DFT results

| formula | space group | system | functional | result |
|---|---|---|---|---|
| tetragonal Fe4Co4N | No. 139 | +2.4% shear strain between [110] and [001] | PBEsol | density of states within about 0.2 eV of the Fermi level 1.012 states/eV per atom; spin polarisation near the Fermi level -52.84 %; largest spin moment on one atom 2.426 μB; energy relative to the unstrained cell 1.832 meV/atom; shear stress 2.386 GPa |
| tetragonal Pt3HgIn2 | No. 123 | +4.5% biaxial strain in the (001) plane | r²SCAN | density of states within about 0.2 eV of the Fermi level 0.392 states/eV per atom; mean in-plane stress, positive in tension 0.230 GPa |
| tetragonal Rh5Cu4 | No. 139 | on the lattice of Rh5Pt4 | N12 | density of states within about 0.2 eV of the Fermi level 1.524 states/eV per atom; spin polarisation near the Fermi level -8.76 %; largest spin moment on one atom 0.739 μB |
| rhombohedral Ru3Co2Si5 | No. 166 | - | PBEsol | density of states within about 0.2 eV of the Fermi level 0.515 states/eV per atom; spin polarisation near the Fermi level 41.55 %; largest spin moment on one atom 0.602 μB |
| tetragonal Mg3LiCu2 | No. 123 | - | OFR2 | density of states within about 0.2 eV of the Fermi level 0.338 states/eV per atom |
| monoclinic Ag6InSn2 | No. 12 | - | rMS-RPBEl | density of states within about 0.2 eV of the Fermi level 0.338 states/eV per atom |
| trigonal Pt2Ti3Si4 | No. 156 | - | WC | density of states within about 0.2 eV of the Fermi level 0.882 states/eV per atom |
| tetragonal LaFeSi | No. 129 | +3% biaxial strain in the (100) plane | optB88-vdW | density of states within about 0.2 eV of the Fermi level 0.974 states/eV per atom; energy relative to the unstrained cell 14.80 meV/atom; mean in-plane stress, positive in tension 3.659 GPa |
| CsCl-type RhAl | - | -2% biaxial strain in the (110) plane | r²SCAN | density of states within about 0.2 eV of the Fermi level 0.265 states/eV per atom; mean Fermi velocity 5.756 10⁵ m/s; energy relative to the unstrained cell 14.89 meV/atom; mean in-plane stress, positive in tension -9.268 GPa |
| tetragonal ordered Mg0.5Cd0.5Te | No. 123 | - | AM05 | density of states within about 0.2 eV of the Fermi level 0.341 states/eV per atom; mean Fermi velocity 3.970 10⁵ m/s |
| orthorhombic BaAu | No. 62 | -0.75% uniaxial strain along [010] | PBEsol | density of states within about 0.2 eV of the Fermi level 0.629 states/eV per atom; energy relative to the unstrained cell 0.122 meV/atom; uniaxial stress, positive in tension -0.192 GPa |
| AsS2 | P-3m1 | - | HSE06+D3(BJ) | density of states within about 0.2 eV of the Fermi level 0.352 states/eV per atom; mean Fermi velocity 6.264 10⁵ m/s |
| Nb6C | P-31m | - | LDA | density of states within about 0.2 eV of the Fermi level 0.986 states/eV per atom |
| tetragonal TaRu | - | - | r²SCAN | density of states within about 0.2 eV of the Fermi level 0.915 states/eV per atom; mean Fermi velocity 5.126 10⁵ m/s |
| tetragonal MgPd5Al4 | No. 123 | -3% biaxial strain in the (100) plane | OFR2 | density of states within about 0.2 eV of the Fermi level 0.344 states/eV per atom; mean in-plane stress, positive in tension -3.464 GPa |
| hexagonal Ta6FeP2 | No. 189 | +2.25% shear strain between [1-100] and [11-20] | vdW-DF-cx | density of states within about 0.2 eV of the Fermi level 0.690 states/eV per atom |